Calculated properties

According to HSE06+SOC, the junction between AlAs0.4375P0.5625 and GaAs0.625P0.3125Sb0.0625, strained to GaAs (001) has an E_c(second layer) - E_c(first layer) of 0.289 eV, an E_v(first layer) - E_v(second layer) of -0.744 eV, a calculated band gap E_g of the first layer of 1.902 eV and a calculated band gap E_g of the second layer of 1.447 eV.
At the r2SCAN with HSE06 band edges level, the Si(111)/ScSi interface, with F segregation (remark: this method failed its lab check) shows a φ_Bn of 0.39 eV and a φ_Bp of 0.73 eV.